DFT results

According to DFT-PBEsol, PbGa2O4 [Ama2] (remark: doubtful) has a conduction-band effective mass of 0.92 m0. At the DFT-PBE level, tungsten trioxide [P-42<sub>1</sub>m] ((001)-plane biaxial strain: +2.4%, cell clamped out of plane) (remark: doubtful) shows a conduction-band effective mass of 0.48 m0. As measured, unstrained WO3 (P21/c) has an electron mass of 0.9 m_e (298 K, approximate value). According to DFT-PBE, a sheet of BiPSeTe<sub>2</sub> has a conduction-band effective mass of 0.09 m0. At the RPBE level, MgZn<sub>3</sub>O<sub>4</sub> [P3m1] (-3.6% equibiaxial strain in (0001)) (remark: doubtful: the differences between the cells may be largely numerical noise or rounding) shows a conduction-band effective mass of 0.25 m0. At the DFT-PBEsol level, CsTlSn<sub>2</sub>Cl<sub>6</sub> [P4/mmm] shows a conduction-band effective mass of 0.14 m0. According to DFT-PBE, BaCaZr<sub>2</sub>O<sub>6</sub> [P4/mmm] has a conduction-band effective mass of 0.50 m0. At the MS2 level, titanium dioxide [Fd-3m] (under 3 GPa) shows a conduction-band effective mass of 0.97 m0. Experimentally, TiO2 (anatase, I41/amd) at ambient pressure has an electron mass of 1 m_e (approximate). At the SCAN level, In<sub>5</sub>AlP<sub>6</sub> [P3m1] shows a conduction-band effective mass of 0.08 m0.